Computed values

Within CCSD(T)//ωB97X-D3(BJ), the gas-phase oxidative addition of SiH4 to IrCl(CO)3 to form IrH(SiH3)Cl(CO)3 (remark: the same calculation in ωB97M-V missed its lab check on transition metals' reaction enthalpies) is found to have a molar reaction enthalpy ΔrH at T = 298 K of -53.7 kJ mol⁻¹.
Within ωB97M-V//ωB97X-D3(BJ), dissociative electron attachment to gas-phase CF3CHFCHF2 yielding F⁻ and CHF2CHCF3 (parent molecule: 1,1,1,2,3,3-hexafluoropropane) (remark: not checked against measurements) is found to have a thermodynamic threshold (T = 0 K) of 1.37 eV.
The reaction Ru(C6H6)(chd·H)* + H2 → Ru(chd·H)(H2)* + C6H6 (with further changes of bonds) on methylated amorphous SiO2 (a model of SiOCH), with 2.8 Si-CH3 and 1.4 OH per nm², carrying the product of O-H* + Ru(C6H6)(chd) → O-Ru(C6H6)(chd·H)* (1.45 nm² periodic slab model) was studied in optB88-vdW//r2SCAN+rVV10 (remark: not checked against measurements; one patch of a glass that a learned potential made; other bonds change too; the slab may have a lower form), where its reaction energy to the adsorbed products, relative to the separated reactants equals 0.55 eV, its E(separated products) − E(separated reactants) equals 1.19 eV and its reaction energy for desorption of the gaseous product equals 0.64 eV.
Oxygen replacing phosphorus in zinc-blende gallium phosphide (F-43m) (charge 0, spin 1/2, about C3v symmetry, nucleus: O with 3 Ga at 2.00 Å, part of the defect, 2.9 Å from the atom with the most spin) was studied in r2SCAN on HSE06 geometries (remark: in a test radical the isotropic part was over 25% off the all-electron value), where its isotropic hyperfine interaction with the oxygen-17 nucleus equals -180 MHz and its ¹⁷O dipolar hyperfine coupling T (A∥ = a_iso + 2T) equals -7.33 MHz.
interstitial P at the Σ7 (321)[-111] symmetric tilt grain boundary in bcc W (0.38 nm² of boundary per P atom, tensile test along the boundary normal at T = 0 K, in-plane lattice constants held fixed, 60-site bicrystal, shortest in-plane dimension 5.5 Å, boundary separation 13 Å) was studied in RPBE (remark: not checked against measurements; usually a few % past an instability), where its maximum normal stress in a first-principles tensile test equals 27.7 GPa.
Within optB88-vdW//r2SCAN+rVV10, the reaction Ti(NMe2)4 → C8H23N4Ti* + H* (by C-H scission; Ti(NMe2)4 = tetrakis(dimethylamido)titanium) at a full inhibitor layer of acetylacetone (enol) (bound by Hacac → C5H7O2* + ½ H2; 2.5 per nm²) on bare Ru(0001) surface (1.57 nm² periodic slab model) (remark: not checked against measurements; the inhibitors move aside, over an unknown barrier) is found to have a transition-state level, with the zero of energy at the separated reactants of 0.52 eV, an activation barrier from the adsorbed state of 1.63 eV and an increase in TS energy caused by the inhibitor, relative to the uninhibited surface, each at its best site of 3.05 eV.
Within r2SCAN ΔSCF, In on Hf's site next to a vacancy of O in monoclinic HfO2 (P21/c) (charge -1, on the O site with 3 Hf at 2.04 to 2.14 Å, atom: O with 2 Hf at 2.01 to 2.09 Å and 1 In at 2.18 Å, 2.2 Å from the defect) (remark: such values missed their lab check) is found to have an O 1s binding energy shift with respect to the corresponding site in the pristine bulk of -0.67 eV, an O 1s core-level binding energy shift relative to the average over O sites in the perfect crystal of -0.91 eV, an O 1s initial-state CLS vs. the equivalent site in defect-free bulk of -0.46 eV and a final-state term of the O 1s CLS (referenced to the equivalent site in the defect-free bulk) of -0.21 eV.
gaseous BMe(NH2)⁻ (singlet, anion of: amido(methyl)boron) was studied in ωB97X-D3(BJ) (remark: more diffuse functions might bind the anion more), where its ZPE equals 1.738 eV, its lowest harmonic vibrational frequency equals 84 1/cm and its highest ν_harm equals 3713 1/cm.